{"compound": "tin germanide SnGe", "space_group": "P-3m1, #164", "system": "pressure: 4 GPa", "method": "r2SCAN meta-GGA", "basal-plane resistivity scaling figure of merit (ρ0λ) [10⁻¹⁶ Ω m²]": 42.17}
{"compound": "Hf-Pd-Zn compound Hf3Pd2Zn", "space_group": "P4mm, #99", "method": "DFT (PBEsol)", "basal-plane resistivity scaling figure of merit (ρ0λ) [10⁻¹⁶ Ω m²]": 12.93, "bulk resistivity × MFP, c direction [10⁻¹⁶ Ω m²]": 36.95, "Hill-averaged Poisson ratio": 0.350, "speed of sound (longitudinal, polycrystalline) [km/s]": 4.069, "speed of sound (shear waves, polycrystal) [km/s]": 1.955, "θD from the mean sound velocity [K]": 251.8}
{"compound": "Nb-Ru-Mo compound NbRuMo2", "space_group": "P4/mmm, #123", "method": "r2SCAN meta-GGA", "basal-plane resistivity scaling figure of merit (ρ0λ) [10⁻¹⁶ Ω m²]": 7.473, "bulk resistivity × MFP, c direction [10⁻¹⁶ Ω m²]": 6.475}
{"compound": "PtNiAl2", "space_group": "P4/mmm", "method": "DFT (PBEsol)", "basal-plane resistivity scaling figure of merit (ρ0λ) [10⁻¹⁶ Ω m²]": 8.223, "bulk resistivity × MFP, c direction [10⁻¹⁶ Ω m²]": 8.615, "ΔE relative to Fm-3m [meV/atom]": 18.86}
{"compound": "Nb-Rh-Zn compound NbRh2Zn", "space_group": "P4/mmm, #123", "system": "at the lattice parameters of MoRh2Zn", "method": "r2SCAN meta-GGA", "basal-plane resistivity scaling figure of merit (ρ0λ) [10⁻¹⁶ Ω m²]": 6.125, "bulk resistivity × MFP, c direction [10⁻¹⁶ Ω m²]": 6.619}
{"compound": "Hf-Pt-Ni compound HfPt2Ni", "space_group": "I4/mmm, #139", "method": "r2SCAN meta-GGA", "basal-plane resistivity scaling figure of merit (ρ0λ) [10⁻¹⁶ Ω m²]": 15.85, "bulk resistivity × MFP, c direction [10⁻¹⁶ Ω m²]": 13.77}
{"compound": "palladium", "space_group": "Fm-3m, #225", "system": "(111)-plane biaxial strain: +1.5%", "method": "DFT-LDA", "basal-plane resistivity scaling figure of merit (ρ0λ) [10⁻¹⁶ Ω m²]": 4.494, "bulk resistivity × MFP, c direction [10⁻¹⁶ Ω m²]": 3.515, "strain energy per atom [meV/atom]": 6.143, "average in-plane normal stress (+ tensile, − compressive) [GPa]": 4.700}
{"compound": "Ti-V-Ni compound TiVNi", "space_group": "I4mm, #107", "method": "r2SCAN+rVV10", "basal-plane resistivity scaling figure of merit (ρ0λ) [10⁻¹⁶ Ω m²]": 8.634, "bulk resistivity × MFP, c direction [10⁻¹⁶ Ω m²]": 8.748}
{"compound": "barium copper phosphide BaCu2P2", "space_group": "I4/mmm, #139", "method": "DFT (PBEsol)", "basal-plane resistivity scaling figure of merit (ρ0λ) [10⁻¹⁶ Ω m²]": 11.55, "bulk resistivity × MFP, c direction [10⁻¹⁶ Ω m²]": 18.67, "Hill-averaged Poisson ratio": 0.273, "speed of sound (longitudinal, polycrystalline) [km/s]": 4.680, "speed of sound (shear waves, polycrystal) [km/s]": 2.617, "θD from the mean sound velocity [K]": 328.6}
{"compound": "fcc silver", "system": "under uniaxial strain of -0.8% in the [111] direction", "method": "v2-sregTM", "basal-plane resistivity scaling figure of merit (ρ0λ) [10⁻¹⁶ Ω m²]": 8.604, "bulk resistivity × MFP, c direction [10⁻¹⁶ Ω m²]": 8.488}
{"compound": "Y2AgCu3", "space_group": "P4mm", "method": "DFT (PBEsol)", "basal-plane resistivity scaling figure of merit (ρ0λ) [10⁻¹⁶ Ω m²]": 12.97, "bulk resistivity × MFP, c direction [10⁻¹⁶ Ω m²]": 23.03, "Hill-averaged Poisson ratio": 0.364, "speed of sound (longitudinal, polycrystalline) [km/s]": 4.176, "speed of sound (shear waves, polycrystal) [km/s]": 1.933, "θD from the mean sound velocity [K]": 247.9}
{"compound": "Ti-Pt compound TiPt3", "space_group": "I4/mmm, #139", "system": "at the lattice parameters of TiAl3", "method": "DFT (PBEsol)", "basal-plane resistivity scaling figure of merit (ρ0λ) [10⁻¹⁶ Ω m²]": 13.40, "bulk resistivity × MFP, c direction [10⁻¹⁶ Ω m²]": 12.61}